Simulation summary

compound; symmetry; case; functional; remark; result
cyclopentadienyl complex [AlCp(CH3CH(CH2)CH3)2] on the (Al,Sc)-terminated Al3Sc(111) facet; -; -; optB88-vdW//rev-vdW-DF2; the same calculation in rev-vdW-DF2 missed its lab check; "formation energy referenced to the free CpAl(CH3CH(CH2)CH3)2 molecule -1.68 eV; formation energy with Al(s), CH4(g) and H2(g) as reference states 8.99 eV"
CFBrI⁻ + Br dissociation channel of electron attachment to an isolated CFBr2I molecule; -; -; CCSD(T)//ωB97X-D3(BJ); not checked against measurements; thermochemical threshold at 0 K 0.01 eV
gaseous SiF3I; -; name: trifluoroiodosilane; PBE0-D3(BJ)//ωB97X-D3(BJ); not checked against measurements; "adiabatic electron affinity (AEA) 0.84 eV; vertical detachment energy of the anion 2.74 eV"
the gas-phase dissociative ionization e⁻ + ScCl3(NCMe) → ScCl2(NCMe)⁺ + Cl + 2 e⁻; -; NCMe: acetonitrile; PBE0-D3(BJ)//ωB97X-D3(BJ); not checked against measurements; thermochemical threshold at 0 K 10.97 eV
CHNH(a) → HCN(a) + H(a) on the Al-terminated (110) face of Al3Ti; -; -; harmonic transition-state theory on r²SCAN+rVV10//rev-vdW-DF2; the same calculation in rev-vdW-DF2 missed its lab check on barriers; "log10(k_1/s⁻¹), forward step, T = 200 °C 3.5; log10(k_1/s⁻¹), forward step, T = 300 °C 5.3; log10(k_1/s⁻¹), forward step, T = 400 °C 6.5; common logarithm of the rate constant of the back reaction in s⁻¹ per site, at 300 °C and unit coverages 4.0"
polar orthorhombic (Pca21) HfO2 with Al on 6.25% of the cation sites, Sc on 6.25% of the cation sites and compensating vacancies on 3.12% of the O sites; -; stress-free, one quasi-random Hf28Al2Sc2O62 cell, uniform polarization reversal with the polar and spacer layers swapping roles; r²SCAN+rVV10; not checked against measurements; "polarisation switching barrier 44.3 meV per formula unit; total energy change on polarization reversal with the dopant configuration frozen 30.0 meV per formula unit; half the switched polarization along c 42.1 μC/cm2"
hydroxylated monoclinic HfO2(-111), with 2.3 terminal OH and 2.3 bridging OH per nm²; -; C atom (bonded to 2 H and 2 C) of intact adsorbed Si(nPr)Cl3, coverage 0.76 per nm²; r²SCAN on r²SCAN+rVV10 geometries; at best metastable, as a reacted form is lower; "ground-state q_Bader(C) 0.07 e; net Bader charge of the core-ionized carbon atom, core-hole charge included -1.04 e; Bader electrons gained by the adsorbate upon core-hole creation (overestimates the charge transfer) 0.09"
three-step thermal ALD of Rh on the Rh(211) surface with sequential Rh(CH2CHCH2)(CO)2, O3 and H2 exposures; -; doses: 10 Pa for 2 s then 100 Pa for 10 s then 100 Pa for 10 s, with 5 s purges; a mean-field microkinetic model on rev-vdW-DF2 (worse than guessing on published processes); "this model missed its lab check; every site acts as a step edge in the model; the precursor already loosens a ligand as it lands; the model has no sink for the precursor's carbon, so any that stays limits growth; the precursor may go on decomposing, so the real window may end far lower; the film may be impure"; lower limit of the ALD temperature window (scanned from 50 to 400 °C) 50 °C
monoclinic ZrO2; P2_1/c; vacancy–vacancy complex (Va(O)–Va(Zr)), charge -3, spin 1/2, on the O site with 3 Zr at a mean 2.09 Å, about C1 symmetry, nucleus: Zr with 6 O at 2.05 to 2.27 Å, 3.43 Å from the atom with the most spin; PBEsol on HSE06 geometries; "hardly checked against measurements for such a metal; the orbital term is left out, and may be large; the isotropic part lacks core polarization"; anisotropic component (A∥ − A_iso)/2 of the ⁹¹Zr hyperfine tensor -12.3 MHz
SnH2Cl⁺ formation from gas-phase SnH2Cl2 (e⁻ + SnH2Cl2 → SnH2Cl⁺ + Cl + 2e⁻); -; -; CCSD(T)//ωB97X-D3(BJ); not checked against measurements; thermochemical threshold at 0 K 11.74 eV
perovskite SrTiO3 with 4 Ca for Sr in 8 formula units; -; one quasi-random cell, (001) film clamped to the lattice of LaNiO3, space group Pm; r²SCAN+rVV10; "not checked against measurements; for one orientation of the dopants"; max. O displacement from ideal site 0.41 Å
the reaction AlBrI2* → AlBrI* + I* on Al-terminated γ-TiAl(110); -; -; RPBE//rev-vdW-DF2; the saddle is mainly another motion than the bond's breaking; "transition-state energy relative to the adsorbed reactant 0.03 eV; apparent activation energy relative to the gas-phase reactant -1.28 eV"
amorphous In-Ga-Zn oxide (In:Ga:Zn = 10:1:1); -; "In atom (neighbours O at 2.05, 2.09 and 2.09 Å; H at 1.85 and 2.01 Å; nearest metal In at 3.36 Å; 1.66 Å from the defect) at an O vacancy holding two H (charge 0; as two H on metals; the missing O was bonded to 3 In; nearest metals In at 1.7 Å, In at 2.3 Å, In at 2.3 Å, In at 3.1 Å and In at 3.6 Å)"; HSE06 on r²SCAN geometries; "such values missed their lab check, which had only other elements; a learned potential made the glass; the sign means little, as η is near 1"; "¹¹⁵In NQCC (C_Q) -131 MHz; η_Q 0.90"
regular silicon-silicon bond near the interface of SiO2 on Si(001); -; 0.2 Å into the amorphous SiO2 from interface 2, total charge 0, reaction: Si-Si + HCl → Si-Cl + H-Si; HISS; "one path at one site in one model; an end point may not be fully relaxed; the path dips below its end; not checked against measurements"; reaction energy (negative = exothermic) 1.89 eV
amorphous SiO2 with 4.1 OH per nm²; -; "band of the O-H stretch of hydrogen-bonded OH bonded to Si (the 3rd highest in wavenumber of 3 such; one mode per cell) at the reacting site after the step O-H* + SiMe3(NMe2) → O-SiMe2(NMe2)* + CH4, 1.5 nm² cell"; r²SCAN+rVV10; "one small patch, and a learned potential made the glass; the product may have lower forms"; "mean internuclear distance r of the bonds taking part in the stretch 1.036 Å; d_HB(H···N) 1.60 Å"
pristine W(110); -; "reaction HfCp(NMe2)3 → C11H22HfN3* + H* (by C-H scission; HfCp(NMe2)3 = (cyclopentadienyl)tris(dimethylamido)hafnium) at a full inhibitor layer of pyridine (bound by pyridine → C5H4N* + ½ H2; 4.7 per nm²), less one molecule per cell,, 1.48 nm² cell, gas at 10 Pa"; transition-state theory on optB88-vdW//r²SCAN+rVV10; "not checked against measurements; a product has no bond to the surface, and might desorb; assumes that the H is carried off; the inhibitors move aside, over an unknown barrier; with estimated vibrations"; "log10(net TOF / s⁻¹) at 150 °C, without competing reactions -8.3; log10(net TOF / s⁻¹) at 250 °C, without competing reactions -8.1; log10(net TOF / s⁻¹) at 350 °C, without competing reactions -7.9"
SiMe3(NMe2) adsorbed on a free monolayer of h-BN; -; coverage 0.74 per nm², intact; r²SCAN+rVV10; -; nearest nonbonded approach of adsorbate H to surface B 2.76 Å
otherwise H-terminated Si(001)-2×1; -; "band of the bend of SiH bonded to three Si (4 modes per cell) at the reacting site after the step Cl* + H* → HCl(g) (with one atom from each of two neighbouring top atoms that aren't dimerised (SiH-Cl and SiH-H); each site atom also has an outer H), 2.4 nm² cell"; rev-vdW-DF2; the product may have lower forms; intensity-weighted centroid of the harmonic frequencies 599 1/cm
bare Mo(110) versus amorphous Si3N4 with 4.3 NH2 and 4.3 NH per nm²; -; initial uptake of dicarbonyl(methylcyclopentadienyl)(nitrosyl)molybdenum with no inhibitor, precursor at 10 Pa; transition-state theory on rev-vdW-DF2//r²SCAN+rVV10 (no better than guessing on published processes); "this method missed its lab check on sticking probabilities; first steps on ideal surfaces, not a film's selectivity; one patch of a glass that a learned potential made; the slab has a lower form; this approach missed its lab check on selectivity; uptake on Mo(110) may be too high"; "log10 of the uptake rate ratio of Mo(110) to Si3N4 at 150 °C 12.9; log10 of the uptake rate ratio of Mo(110) to Si3N4 at 250 °C 11.5; log10 of the uptake rate ratio of Mo(110) to Si3N4 at 350 °C 10.5"
Ti substituting for Ru at the Σ5 (310)[001] symmetric tilt grain boundary in RuAl with the CsCl structure; -; substituting on the most open Ru site, one solute atom per 0.84 nm²; r2SCAN; not checked against measurements; energy of the segregated solute minus that of the solute on a substitutional site in bulk RuAl -1.50 eV
CH3CH2OH(ad) → CH2CH2OH(ad) + H(ad) on EtCp/Ru(0001) (EtCp precoverage 1.9 × 10¹⁴ cm⁻²); -; 1.59 nm² cell; harmonic transition-state theory on r²SCAN+rVV10//rev-vdW-DF2; "the same calculation in rev-vdW-DF2 missed its lab check on clean surfaces' barriers; any barrier to entering the layer is left out"; log10 γ (reaction probability per gas-phase collision with the surface, no blocking by the layer, 300 °C) -3.9
an O vacancy near the interface of amorphous HfO2 on amorphous InGa3Zn2O8; -; 5.8 Å into the amorphous HfO2 from interface 1, total charge +2, reaction: H in the O vacancy + H on a nearby anion → the vacancy + H2; HISS + transition-state theory with a kT/h prefactor; "one path at one site in one model; not checked against measurements"; "log10 of the ZPE-corrected forward rate constant in s⁻¹ at 125 °C 3.6; log10 of the ZPE-corrected forward rate constant in s⁻¹ at 400 °C 7.7; log10 k_r (s⁻¹, ZPE-corrected, T = 125 °C) 8.5; log10 k_r (s⁻¹, ZPE-corrected, T = 400 °C) 10.5"
gas-phase dissociative ionization e⁻ + SiMe(NEt2) → Si(NEt2) + CH3⁺ + 2 e⁻; -; -; ωB97M-V//ωB97X-D3(BJ); not checked against measurements; thermochemical threshold at 0 K 12.89 eV
Mo; Im-3m; impurity-diffusion jump of one tungsten atom into a neighboring molybdenum vacancy, 2.73 Å jump with fractional vector 0.5, 0.5, 0.5; LAK + a wind-force scattering model; "the same calculation in r2SCAN missed its lab check; the scattering model may not suit this case; its sign is often wrong in transition metals"; K (= Z*_w·ρ, j ∥ jump direction, negative along the electron flow) 84 μΩ-cm
SiH3(NMe2) adsorbed on bare NiAl(110); -; coverage 1.08 per nm², intact; rev-vdW-DF2; -; shortest bond from adsorbate Si to surface Ni 2.28 Å
antipolar orthorhombic (Pbca) Hf0.5Zr0.5O2 with La on 6.25% of the cation sites and Ta on 6.25% of the cation sites; -; stress-free, one quasi-random Hf14Zr14La2Ta2O64 cell; r²SCAN+rVV10; not checked against measurements; "short lattice constant of the pseudocubic cell 5.050 Å; second-longest pseudocubic lattice parameter 5.101 Å; longest pseudocubic lattice constant 5.255 Å"
amorphous In-Ga-Zn oxide (In:Ga:Zn = 5:1:6); -; "O atom (bonded to 2 In and 1 Ga; 3.01 Å from the defect) at an O vacancy holding two H (charge 0; as two H on metals; the missing O was bonded to 1 In, 1 Ga and 1 Zn; nearest metals Zn at 1.9 Å, Ga at 1.9 Å, In at 2.3 Å, Zn at 3.4 Å and Zn at 3.5 Å)"; LAK on r²SCAN geometries; "such values missed their lab check; a learned potential made the glass"; oxygen-17 quadrupolar coupling C_Q -4.20 MHz
F in place of one Mo atom 1.5 Å below the Si-terminated Mo3Si(110) surface; -; F relaxes off the site; BEEF-vdW on rescaled rev-vdW-DF2 geometries; "the same calculation in rev-vdW-DF2 missed its lab check on pure metals; metastable, as the impurity lies lower away from the site"; "substitution energy of F for Mo (F referenced to gas-phase HF minus ½ H2, Mo to solid Mo) 2.10 eV; ΔE_seg (this site minus the equivalent site at 4.1 Å depth) -1.36 eV"
CH3C(CH2)CH3 adsorbed on Si-terminated t-MoSi2(112); -; -; detailed balance with unit sticking on optB88-vdW//rev-vdW-DF2; the same calculation in rev-vdW-DF2 missed its lab check on binding energies; "log10 of the thermal desorption rate constant k_des in s⁻¹ at 200 °C 5.9; log10 of the thermal desorption rate constant k_des in s⁻¹ at 300 °C 8.0; log10 of the thermal desorption rate constant k_des in s⁻¹ at 400 °C 9.4"
interstitial H in amorphous In-Ga-O with an In/Ga atomic ratio of 1/2; -; 180-atom sample no. 1; r²SCAN + transition-state theory; "a learned potential made the glass; the activation energy is too high, to judge by measurements"; "log10 of the defect diffusion coefficient in cm²/s for charge state +1 at 100 °C -20.0; log10 of the defect diffusion coefficient in cm²/s for charge state +1 at 200 °C -16.1; log10 of the defect diffusion coefficient in cm²/s for charge state +1 at 300 °C -13.5; log10 of the defect diffusion coefficient in cm²/s for charge state +1 at 400 °C -11.7"
β-Si3N4(0001) (6.0 NH2/nm², 6.0 NH/nm²); -; "surface N atom (bonded to 2 H, and to O of the adsorbate; 1.1 Å above the adsorbate-free surface's top heavy atom) beside reacted O3 (split into O2 (on Si) and H2NO (with NH2 from the slab, with no bond to the surface)), coverage 0.67 per nm²"; PBEsol ΔSCF on r²SCAN+rVV10 geometries; "its lab check passed, but had no case like this; other products may be lower; less sure, as electrons probably drifted into a level that the hole pulls down"; "N 1s binding energy (referenced to the vacuum level of the adsorbate-free surface, calibrated to one measured line) 405.09 eV; N 1s binding energy shift relative to the substrate peak 4.54 eV"
F_O defect in amorphous InGaZnO4 with a low mass density of 4.75 g cm⁻³; -; Fermi level at the conduction band minimum, against ½F2 and ½O2; r2SCAN; "a learned potential made the glass; not checked against measurements"; standard deviation of the defect formation energy across sites (q = +1) 0.27 eV